Q: What does r2SCAN+rVV10 give for the 193Ir Mössbauer spectrum of La₄IrTe₃ [P2/c]?
A: The isomer shift against Ir metal (Ir) is 3.46 mm/s.

Q: What does r2SCAN+rVV10 give for Ba6Sb3O2 [I4/mmm]?
A: The field gradient Vzz (O) is -0.15 ×10²¹ V/m², the field gradient's asymmetry (O) is 0.00, the quadrupole coupling size (O) is 0.093 MHz and the highest NQR line (O) is 0.028 MHz.

Q: What does DFT-r2SCAN give for V₇Ru [Im-3m]?
A: The energy of formation is -0.18 eV per atom.

Q: What does r2SCAN+U give for Rb₂CaMnF₆ [Fm-3m]?
A: The volume is 16.4 Å³ per atom.

Task: estimate the DFT-r2SCAN result for Ti₄Co₂Zn₅ [P2/m].
Answer: net moment 0.00 μB per atom

Q: What does DFT-r2SCAN give for SrRh₃Cu₂ [P6/mmm]?
A: The absorption of a small sphere in water (400 to 700 nm) is 17 μm²/μm³ and the absorption of a small sphere in water (700 to 1350 nm) is 3.3 μm²/μm³.

Q: What does DFT-r2SCAN give for EuBi₂O₆ [P-31m]?
A: The energy of formation is -1.55 eV per atom.

Q: What does DFT-r2SCAN give for Er₅Au₂Bi [I4/mcm]?
A: The colour CIELAB (L*) is 74, the colour CIELAB (a*) is 3, the colour CIELAB (b*) is 8 and the colour CIELAB (C*) is 8.

Q: What does DFT-r2SCAN give for Ce₂NiCrS₅ [Cmc2₁]?
A: The site moments (Ni) is -0.91 μB and the site moments (Cr) is 3.04 μB.

Q: What does r2SCAN+rVV10 give for La₂SnP [Cmcm]?
A: The permittivity at 633 nm (ε1) is 8.2 and the permittivity at 633 nm (ε2) is 11.

Task: estimate the r2SCAN shifted to the HSE06 gap result for SrGaS₃ [P-1].
Answer: refractive index at long wavelengths 2.24, electronic permittivity 5.03, refractive index at 589 nm 2.34, birefringence at long wavelengths 0.207, birefringence at 589 nm 0.244 and Abbe number 18

Q: What does r2SCAN+rVV10 give for alpha-P₄S₄?
A: The elastic constant (C44) is 13.8 GPa, the elastic constant (C55) is 11.4 GPa, the elastic constant (C66) is 7.6 GPa, the elastic constant (C15) is 2.0 GPa, the elastic constant (C25) is -2.2 GPa and the elastic constant (C35) is -2.4 GPa.

Q: What does r2SCAN+rVV10 give for Ba4As2O [I4mm]?
A: The nearest neighbours (Ba–O) is 2.57 Å and the nearest neighbours (Ba–As) is 3.19 Å.

Task: estimate the r2SCAN+U result for BaLaCrTiO6 [Pmma].
Answer: nearest neighbours (Cr–O) 1.94 Å, nearest neighbours (Ti–O) 1.94 Å, nearest neighbours (La–O) 2.59 Å and nearest neighbours (Ba–O) 2.80 Å

Q: What does r2SCAN+U give for Ca₂MgFe(CO₃)₄ [P-1]?
A: The elastic constant (C45) is 2.1 GPa, the elastic constant (C46) is -8.8 GPa and the elastic constant (C56) is 0.9 GPa.

Q: What does DFT-r2SCAN give for CuZnP₂O₇ [P-1]?
A: The elastic constant (C24) is 17.4 GPa, the elastic constant (C25) is 30.3 GPa, the elastic constant (C26) is -2.3 GPa, the elastic constant (C34) is 10.7 GPa, the elastic constant (C35) is 26.6 GPa and the elastic constant (C36) is 5.8 GPa.